BiPd9La2 in P4/mmm, #123; r2SCAN; ωp: 3.01 eV; root-mean-square Fermi velocity: 5.07 ×10⁵ m/s; product of electrical resistivity ρ and carrier mean free path λ: 29.6 ×10⁻¹⁶ Ω m²; minimum plasma frequency: 2.15 eV; ħω_p (max): 3.35 eV; figure of merit ρλ along the optimal transport axis: 24.3 ×10⁻¹⁶ Ω m²
Ti5Mn4Ga in P4/mmm; r2SCAN; lightness in the CIE L*a*b* color space: 78; redness (a*): 0.00; colour coordinate b*: 1; CIELAB chroma: 1
ScMnAc2O6 in P4/mmm, #123; r2SCAN+U; wavelength of the reflectance dip: 740 nm; dip reflectance: 7 %
AuY5Te4 in I4/m, #87; r2SCAN+rVV10 (remark: metallic, and in good metals electrons carry most of the heat); Pugh's ratio B/G: 1.76; longitudinal wave velocity: 4.04 km/s; transverse sound velocity: 2.30 km/s; mean sound velocity vm: 2.56 km/s; Debye temperature: 249 K; amorphous limit of the lattice thermal conductivity: 0.51 W m-1 K-1